{"compound": "tungsten molybdenum vanadium selenide WMoVSe6", "system": "neutral selenium vacancy (next to 1 V and 2 W) in a sheet, 27-atom simulation cell", "method": "DFT (r2SCAN)", "remark": "doubtful", "VBM depth below vacuum [eV]": 5.4}
{"compound": "niobium oxide NbO2", "space_group": "P2_1/c", "system": "(001) facet, 10.1-Å-thick slab", "method": "DFT (PBEsol)", "VBM depth below vacuum [eV]": 4.7}
{"compound": "rubidium calcium tin selenide Rb2CaSn2Se4", "space_group": "C2/m", "system": "(100) facet, 7.7-Å-thick slab", "method": "DFT-LDA", "VBM depth below vacuum [eV]": 4.7}
{"compound": "Bi2SO6", "space_group": "C2/c", "system": "(001) surface, 3.9 Å film", "method": "HISS", "VBM depth below vacuum [eV]": 7.6}
{"compound": "ScSbSe3", "space_group": "P2_1/m", "system": "freestanding sheet, 1-layer-thick film", "method": "rVV10", "VBM depth below vacuum [eV]": 5.6}
{"compound": "(010) HfGeN2O surface", "space_group": "Cc", "system": "12.3-Å-thick slab", "method": "SG4", "VBM depth below vacuum [eV]": 4.7}
{"compound": "Na4InBr5", "system": "(100) film, about 14 Å thick ({310} on the underlying cubic axes), with Li for the outermost Na", "method": "hybrid DFT (HSE06)", "VBM depth below vacuum [eV]": 4.8}
{"compound": "InGaAl2P4", "space_group": "I-42m", "system": "(100) surface, 13.9 Å film", "method": "hybrid DFT (HSE06)", "VBM depth below vacuum [eV]": 5.8}
{"compound": "rubidium lithium rhodium bromide Rb2LiRhBr6", "space_group": "P-3m1", "system": "(10-10) facet, 6.3-Å-thick slab", "method": "DFT (r2SCAN)", "VBM depth below vacuum [eV]": 5.5}
{"compound": "lead tin sulfide Pb2SnS3", "space_group": "Immm", "system": "(100) facet, 8.3-Å-thick slab", "method": "TPSS", "VBM depth below vacuum [eV]": 4.4}
{"compound": "sodium yttrium thallium chloride NaYTl2Cl6", "space_group": "R-3", "system": "(11-20) facet, 11.3-Å-thick slab", "method": "HISS", "VBM depth below vacuum [eV]": 7.9}
{"compound": "Ca4GeS5", "system": "thin film exposing the (100) face, ~9 Å thick, indexed on the ordered crystal's axes, outermost Ca replaced by Zn", "method": "HSEsol", "VBM depth below vacuum [eV]": 5.8}
{"compound": "lithium niobium oxide Li3NbO4", "space_group": "I4/mmm", "system": "(100) facet, 6.1-Å-thick slab", "method": "r²SCAN+D3(BJ)", "VBM depth below vacuum [eV]": 6.3}
{"compound": "SrZnAsF", "space_group": "P4/nmm", "system": "(100) surface, 8.1 Å film", "method": "TASK", "VBM depth below vacuum [eV]": 3.5}
{"compound": "PdSnSe4", "system": "sheet", "method": "DFT (PBEsol)", "VBM depth below vacuum [eV]": 5.6}
{"compound": "(010) Li2PbGeS3Se surface", "space_group": "Cm", "system": "18.4-Å-thick slab", "method": "EV93", "VBM depth below vacuum [eV]": 4.9}